DFT results

r²SCAN+rVV10 predicts that the band of the O-H stretch of hydrogen-bonded OH bonded to Si (the higher in wavenumber of 2 such; one mode per cell) at the reacting site after the step O-H* + O-Hf(C5H5)(NMe2)2* → (O)2Hf(C5H5)(NMe2)* + HNMe2 (earlier: HfCp(NMe2)3 binds at O-H and loses NMe2 as HNMe2) on amorphous SiO2 with 4.1 OH per nm² (1.5 nm² cell) (remark: not checked against measurements; one small patch, and a learned potential made the glass; the product may have lower forms) has a surface-normal component of the infrared intensity per cell of 15 km/mol.
PBEsol gives the band of the rock of CH3 bonded to Si (mixed with the twist of SiH2 bonded to C and Ge; the higher in wavenumber of 2 such; one mode per cell) at the reacting site after the step SiH3CH3(g) → SiH2CH3* + H* (at neighbouring atoms of two dimers in one row (bare Si and bare Ge)) on clean Si(001)-2×1 (2.4 nm² cell) (remark: not checked against measurements; the product may have lower forms) a surface-normal component of the infrared intensity per cell of 0.1 km/mol.
PBEsol predicts that the band of the bend of OH bonded to two Al and Mo (the 2nd highest in wavenumber of 4 such; one mode per cell) at the reacting site after the step O-H* + MoOCl4 → O-MoOCl3* + HCl on OH-terminated α-Al2O3(0001) with 15.3 bridging OH nm⁻² (1.4 nm² per periodic cell) (remark: not checked against measurements; the product may have lower forms; rough, from few k-points) has an IR band intensity per simulation cell (sum over both field directions parallel to the surface) of 240 km/mol.
PBEsol gives the band of the bend of GeH bonded to three Ge (4 modes per cell) at the reacting site before the step Si2H6(g) → Si2H5* + H* (at two bonded surface atoms (bare Ge and bare Ge)) on H/Ge(110) (H-capped everywhere but the reacting site) (1.4 nm² per periodic cell) (remark: not checked against measurements) a surface-normal component of the infrared intensity per cell of 1.7 km/mol.
r²SCAN+rVV10 predicts that the band of the bend of SiH bonded to Ge and two Si (mixed with the bend of SiH bonded to two Ge and Si; 2 modes per cell) on hydrogen-terminated Si0.5Ge0.5(100) (2×1 reconstruction, one hydrogen atom at each end of every dimer) (1.2 nm² per periodic cell) (remark: not checked against measurements; this method's intensities are noisy on Si and Ge, and weak ones by twofold or more; one random arrangement of the alloy) has a surface-normal component of the infrared intensity per cell of 0.0 km/mol.
PBEsol gives the band of the twist of CH2 bonded to C and N (3 modes per cell) at the reacting site after the step N-H* + Hf(NEtMe)4 → N-Hf(NEtMe)3* + HNEtMe on AlN(10-10), with one NH2 on each top Al and one H on each top N (0.9 nm² cell) (remark: not checked against measurements; the product may have lower forms; rough, from few k-points) an IR band intensity per simulation cell (sum over both field directions parallel to the surface) of 43 km/mol.
rev-vdW-DF2 gives the band of the C-H stretch of CH3 bonded to N (mixed with the symmetric C-H stretch of CH3 bonded to N; the 3rd highest in wavenumber of 3 such; 2 modes per cell) at the reacting site after the step N-H* + Hf(NMe2)4 → N-Hf(NMe2)3* + HNMe2 on β-Si3N4(0001) with 6.0 NH2/nm² and 6.0 NH/nm² (1.5 nm² per periodic cell) (remark: not checked against measurements; the product may have lower forms) a surface-normal component of the infrared intensity per cell of 6.0 km/mol.
PBEsol predicts that the band of the torsion of CH3 bonded to N (the lower in wavenumber of 2 such; 4 modes per cell) at the reacting site after the step Hf(NMe2)4 → Hf(NMe2)3* + NMe2* on pristine Ru(0001) slab (1.0 nm² per periodic cell) (remark: not checked against measurements; the product may have lower forms) has a surface-normal component of the infrared intensity per cell of 0.2 km/mol.
PBEsol gives the band of the O-H stretch of OH bonded to Hf (one mode per cell) at the reacting site before the step OH* + CF3COOH → O2CCF3* + H2O on hydroxylated (-111) surface of monoclinic HfO2 with 2.3 terminal OH/nm² and 2.3 bridging OH/nm² (1.3 nm² per periodic cell) (remark: not checked against measurements) a surface-normal component of the infrared intensity per cell of 10 km/mol.
rev-vdW-DF2 gives the band of the bend of OH bonded to Zn (mixed with the torsion of OH2 bonded to Zn; 4 modes per cell) on hydroxylated (10-10) surface of wurtzite ZnO (3.0 terminal OH/nm², 3.0 bridging OH/nm², 3.0 H2O/nm²) (1.3 nm² per periodic cell) (remark: not checked against measurements) a surface-normal component of the infrared intensity per cell of 9.0 km/mol.
PBEsol gives the band of the bend of SiH bonded to two Cl and Si (the lower in wavenumber of 2 such; one mode per cell) at the reacting site after the step SiH2Cl2(g) → SiHCl2* + H* (at the two atoms of one dimer (bare Si and bare Si)) on clean Si0.75Ge0.25(001)-2×1 (2.4 nm² per periodic cell) (remark: not checked against measurements; the product may have lower forms) a surface-normal component of the infrared intensity per cell of 66 km/mol.